DFT results

a supported Ti5 cluster on low-cristobalite SiO2(101) covered with OSiMe3 at 2.4 groups/nm² and OH at 2.4 groups/nm² (most stable three-dimensional or standing geometry) was studied in r²SCAN+rVV10 (remark: may include a change of the surface itself; an atom lies within the surface), where its shortest Ti-Ti distance within the cluster equals 2.45 Å, its shortest distance to a surface H atom equals 2.11 Å, its net Bader charge on the cluster equals 0.80 e, its net Hirshfeld spin moment on the cluster equals 0.2 μB and its adhesion energy against the free cluster frozen in this shape (positive if bound) equals 1.81 eV.